DFT results

Crystal, Symmetry, System, Functional, Remark, Formation energy [eV]
Cd5ZnS6, "Pm, monoclinic", "neutral Cd(i), 24-atom supercell, referenced to the pure elements", DFT-r2SCAN, -, 3.02
Hg2NiTeO6, R-3, "neutral Te-on-Hg antisite, 40-atom cell, from the pure elements", DFT-PBEsol, not the ground state, -0.48
CaAu, "Cmcm, orthorhombic", "neutral V(Au), 24-atom cell, Au-rich growth conditions", DFT-HSE06, doubtful: it includes the strain energy of another functional's geometry, 1.42
Rb3NiO2, P41212, "neutral Rb vacancy (12-fold site), 24-atom cell, from the pure elements", DFT-HSE06, doubtful: it includes the strain energy of another functional's geometry, 0.69
Pt2PdGe, Fmmm, "neutral Pd vacancy, 32-atom cell, from the pure elements", DFT-HSE06, doubtful: it includes the strain energy of another functional's geometry, 1.41
TiP2S6, "R3, rhombohedral", "neutral Li(i), 36-atom supercell, referenced to the pure elements", MACE-MPA-0 (machine-learned potential), doubtful: it includes the strain energy of another functional's geometry, -2.51
TiWCoPt, "Pmmm, orthorhombic", "neutral V(Ti), 32-atom supercell, referenced to the pure elements", DFT-PBEsol, -, 3.46
InGa5P6, "Pmm2, orthorhombic", "neutral P(Ga) (site 3 of 3), 24-atom supercell, referenced to the pure elements", DFT-r2SCAN, -, 3.12
Ir4CuGa3, I4/mmm, "neutral Cu vacancy, 32-atom cell, from the pure elements", DFT-HSE06, doubtful: it includes the strain energy of another functional's geometry, 1.10
Ag2In3Bi, "Fmm2, orthorhombic", "neutral V(Bi), 36-atom supercell, referenced to the pure elements", DFT-HSE06, doubtful: it includes the strain energy of another functional's geometry, 0.43
LaScGa6, "P4/mmm, tetragonal", "neutral V(Sc), 32-atom supercell, referenced to the pure elements", DFT-r2SCAN, -, 2.58
La2Y3LuO9, "P3m1, trigonal", "neutral Lu(Y) (site 2 of 3), 45-atom supercell, referenced to the pure elements", DFT-PBEsol, -, 0.25